Computed values

PET-MAD-S 1.6 (machine-learned potential) run on WC-type tantalum mononitride, +1.5% biaxial strain in the (10-10) plane, other dimensions held finished: lowest optical phonon frequency at Γ (imaginary shown as negative) = 451.0 cm^-1
SevenNet-0+D3(BJ) (machine-learned potential) run on LiMg3O4Rb [Cm] (remark: without LO-TO splitting) finished: highest optical phonon frequency at Γ = 605 cm^-1
HSEsol run on B1 zirconium mononitride, +2.4% uniaxial strain along [001] finished: computed band gap = 0.0 eV; vs measured: unstrained ZrN (NaCl type, Fm-3m): band gap 0 eV (a metal, no gap)
DFT (PBEsol) run on AlGaIn2PSb3 [Cm] finished: bulk modulus = 52 GPa
DFT (PBEsol) run on HfIr2B2 [I4/mmm], on the lattice of HfCo2B2 finished: average DOS within approximately ±0.2 eV of the Fermi level = 0.379 states/eV per atom
DFT (PBEsol) run on half-Heusler AsIrTi [F-43m] finished: harmonic mean of the directional hole effective masses = 0.416 m_0, isotropic shear modulus μ (Hill approximation) = 65.31 GPa, E_VRH = 175.4 GPa, C11 = 249.3 GPa, C12 = 153.9 GPa
DFT-LDA run on Br2CaClNa [Cmcm] finished: volume = 26 Å³/atom
r2SCAN meta-GGA run on CdHg2S2Te2Zn [Amm2] finished: max. Γ phonon freq. (computed cell) = 258.6 cm^-1, ΔE_mix vs. Amm2 CdHg2ZnTe4 and Amm2 CdHg2ZnS4 = 44.10 meV/atom